crystal & system & functional & remark & result \\
\hline
O-site F dopant in amorphous InGaZnO (In/Ga/Zn = 1/4/1) & mean value over the sites & hybrid DFT (HSE06) & a learned potential made the glass; not checked against measurements & reaction energy of filling the O vacancy (negative if favourable) (from ½F2, charge 0 when empty and +1 when filled, Fermi level at the conduction band minimum) -4.19 eV; reaction energy of filling the O vacancy (negative if favourable) (from ½F2, charge +2 when empty and +1 when filled, Fermi level at the conduction band minimum) -4.82 eV \\
O-site F dopant in amorphous InGaZnO (In/Ga/Zn = 3/1/1) & on a fourfold-coordinated O site with Zn (2.00, 2.06 Å) and In (2.12, 2.21 Å) neighbors in the defect-free host & DD-PBE0 & a learned potential made the glass; not checked against measurements; one site in one model & reaction energy of filling the O vacancy (negative if favourable) (from ½F2, charge 0 when empty and +1 when filled, Fermi level at the conduction band minimum) -4.64 eV; reaction energy of filling the O vacancy (negative if favourable) (from ½F2, charge +2 when empty and +1 when filled, Fermi level at the conduction band minimum) -4.88 eV \\
Cl_O defect in amorphous InGaZnO$_{4}$ with a low mass density of 4.75 g cm⁻³ & O site originally coordinated by Ga (1.83 Å), Zn (2.00 Å) and In (2.06 Å) & HISS & a learned potential made the glass; not checked against measurements; one site in one model & reaction energy of filling the O vacancy (negative if favourable) (from ½Cl2, charge 0 when empty and +1 when filled, Fermi level at the conduction band minimum) -2.00 eV; reaction energy of filling the O vacancy (negative if favourable) (from ½Cl2, charge +2 when empty and +1 when filled, Fermi level at the conduction band minimum) -3.26 eV \\
fluorine incorporated in place of oxygen in an amorphous Ga-Zn-O network (Ga-to-Zn ratio of 5 to 1) & at the oxygen site whose three bonds to gallium measured 1.87, 1.93 and 1.95 Å before defect formation & DFT (r2SCAN) & a learned potential made the glass; not checked against measurements; one site in one model; includes a lasting rearrangement of the glass & reaction energy of filling the O vacancy (negative if favourable) (from ½F2, charge 0 when empty and +1 when filled, Fermi level at the conduction band minimum) -4.74 eV; reaction energy of filling the O vacancy (negative if favourable) (from ½F2, charge +2 when empty and +1 when filled, Fermi level at the conduction band minimum) -4.96 eV \\
chlorine incorporated in place of oxygen in an amorphous In-Ga-O network (In-to-Ga ratio of 1 to 1) & O site originally coordinated by two Ga at 1.84 and 1.86 Å and one In at 2.08 Å & DFT (r2SCAN) & a learned potential made the glass; not checked against measurements; one site in one model; includes a lasting rearrangement of the glass & reaction energy of filling the O vacancy (negative if favourable) (from ½Cl2, charge 0 when empty and +1 when filled, Fermi level at the conduction band minimum) -2.02 eV; reaction energy of filling the O vacancy (negative if favourable) (from ½Cl2, charge +2 when empty and +1 when filled, Fermi level at the conduction band minimum) -0.93 eV \\
N on O's site in amorphous In-Zn oxide (In:Zn = 1:3) & at an O site originally bonded to Zn at 1.99 Å, Zn at 2.02 Å, In at 2.13 Å, In at 2.30 Å & DFT (r2SCAN) & a learned potential made the glass; not checked against measurements, and a related check on crystals missed; one site in one model & reaction energy of filling the O vacancy (negative if favourable) (from ½N2, charge 0 when empty and -1 when filled, Fermi level at the conduction band minimum) 0.33 eV; reaction energy of filling the O vacancy (negative if favourable) (from ½N2, charge +2 when empty and -1 when filled, Fermi level at the conduction band minimum) 1.00 eV \\
F on O's site in amorphous In-Ga-Zn oxide (In:Ga:Zn = 1:1:2) & at an O site originally bonded to Ga at 1.82 Å, Zn at 1.96 Å, Zn at 1.97 Å & DD-PBE0 & a learned potential made the glass; not checked against measurements; one site in one model & reaction energy of filling the O vacancy (negative if favourable) (from ½F2, charge 0 when empty and +1 when filled, Fermi level at the conduction band minimum) -4.04 eV; reaction energy of filling the O vacancy (negative if favourable) (from ½F2, charge +2 when empty and +1 when filled, Fermi level at the conduction band minimum) -5.09 eV \\
O-site Cl dopant in amorphous InGaZnO (In/Ga/Zn = 1/3/6) & O site originally coordinated by two Ga at 1.82 and 1.83 Å and one Zn at 1.98 Å & DFT (r2SCAN) & a learned potential made the glass; not checked against measurements; one site in one model & reaction energy of filling the O vacancy (negative if favourable) (from ½Cl2, charge 0 when empty and +1 when filled, Fermi level at the conduction band minimum) -1.11 eV; reaction energy of filling the O vacancy (negative if favourable) (from ½Cl2, charge +2 when empty and +1 when filled, Fermi level at the conduction band minimum) -1.92 eV \\
Cl on O's site in amorphous Ga-Zn oxide (Ga:Zn = 1:1) & at an O site originally bonded to Ga at 1.79 Å, Zn at 1.90 Å, Zn at 1.95 Å & HISS & a learned potential made the glass; not checked against measurements; one site in one model & reaction energy of filling the O vacancy (negative if favourable) (from ½Cl2, charge 0 when empty and +1 when filled, Fermi level at the conduction band minimum) -1.23 eV; reaction energy of filling the O vacancy (negative if favourable) (from ½Cl2, charge +2 when empty and +1 when filled, Fermi level at the conduction band minimum) -3.71 eV \\
O-site N dopant in amorphous InGaZnO (In/Ga/Zn = 5/1/6) & at the oxygen site whose three bonds to indium measured 2.14, 2.20 and 2.21 Å before defect formation & hybrid DFT (HSE06) & a learned potential made the glass; not checked against measurements, and a related check on crystals missed; one site in one model & reaction energy of filling the O vacancy (negative if favourable) (from ½N2, charge 0 when empty and -1 when filled, Fermi level at the conduction band minimum) 1.77 eV; reaction energy of filling the O vacancy (negative if favourable) (from ½N2, charge +2 when empty and -1 when filled, Fermi level at the conduction band minimum) 2.11 eV \\
nitrogen incorporated in place of oxygen in an amorphous In-Ga-O network (In-to-Ga ratio of 1 to 2) & at the oxygen site whose three bonds to gallium measured 1.88, 1.91 and 1.95 Å before defect formation & DD-PBE0 & a learned potential made the glass; not checked against measurements, and a related check on crystals missed; one site in one model & reaction energy of filling the O vacancy (negative if favourable) (from ½N2, charge 0 when empty and -1 when filled, Fermi level at the conduction band minimum) -1.42 eV; reaction energy of filling the O vacancy (negative if favourable) (from ½N2, charge +2 when empty and -1 when filled, Fermi level at the conduction band minimum) -2.37 eV \\
nitrogen incorporated in place of oxygen in an amorphous In-Ga-O network (In-to-Ga ratio of 3 to 1) & 3-site average, replaced O surrounded by 1 In and 2 Ga & hybrid DFT (HSE06) & a learned potential made the glass; not checked against measurements, and a related check on crystals missed & reaction energy of filling the O vacancy (negative if favourable) (from ½N2, charge +2 when empty and -1 when filled, Fermi level at the conduction band minimum) 1.14 eV \\